{"formula": "ClF3 adsorbed on α-cristobalite SiO2(101) with 4.9 single silanols per nm²", "case": "coverage 0.61 per nm², intact", "xc": "HSE06-D3//r2SCAN+rVV10", "remark": "the same calculation in r2SCAN+rVV10 missed its lab check; at best metastable, as a reacted form is lower in r2SCAN+rVV10", "adsorption energy, defined as E(adsorbate/surface) − E(surface) − E(free adsorbate) [eV]": -0.56}
{"formula": "C2H2 adsorbed on the Al/Rh-terminated RhAl(110) surface", "xc": "rev-vdW-DF2", "remark": "this method missed its lab check", "energy of adsorption (negative = exothermic) [eV]": -2.38, "ΔE_f [CH4(g)/H2(g) reference] [eV]": 2.13}
{"formula": "NMe3 adsorbed on bare Ge(100), with buckled dimers (p(2×2))", "case": "coverage 0.78 per nm², intact", "xc": "ωB97M-V//r2SCAN+rVV10", "remark": "the same calculation in r2SCAN+rVV10 missed its lab check", "adsorption energy, defined as E(adsorbate/surface) − E(surface) − E(free adsorbate) [eV]": -1.68}
{"formula": "Al(CH3)3 adsorbed on Al-terminated θ-CuAl2(001) precovered with 2.2 acac per nm²", "case": "1.83 nm² cell, acac: acetylacetonate", "xc": "optB88-vdW//rev-vdW-DF2", "remark": "the same calculation in rev-vdW-DF2 missed its lab check on clean surfaces; the layer has a lower arrangement that the search missed", "energy of adsorption (negative = exothermic) [eV]": -0.63}
{"formula": "HN(CH3)2 on the Si-terminated IrSi(011) surface (axes b < a < c)", "xc": "optB88-vdW//rev-vdW-DF2", "remark": "the same calculation in rev-vdW-DF2 missed its lab check", "energy of adsorption (negative = exothermic) [eV]": -1.70, "ΔE_f (vs. CH4(g), NH3(g), H2(g)) [eV]": 0.18}
{"formula": "EtCOOH adsorbed on bare Cu2O(111)", "case": "intact molecule, surface coverage 0.81 nm^-2", "xc": "rev-vdW-DF2//r2SCAN+rVV10", "adsorption energy, defined as E(adsorbate/surface) − E(surface) − E(free adsorbate) [eV]": -1.47}
{"formula": "F2/OH:4H-SiC(0001), with each top-layer Si bonded to a single OH", "case": "intact molecule, surface coverage 1.02 nm^-2", "xc": "r2SCAN+rVV10", "remark": "not checked against measurements; an idealized termination; at best metastable, as a reacted form is lower in r2SCAN+rVV10", "adsorption energy, defined as E(adsorbate/surface) − E(surface) − E(free adsorbate) [eV]": -0.18}
{"formula": "Br adatom on a bare RuAl(110) slab", "case": "adsorbate surface density 1.00 × 10¹⁸ m⁻²", "xc": "rev-vdW-DF2", "remark": "the same calculation in r2SCAN+rVV10 missed its lab check", "adsorption energy, defined as E(adsorbate/surface) − E(surface) − E(free adsorbate) [eV]": -3.41, "adsorption energy with respect to 1/2 Br2(g) [eV]": -2.17}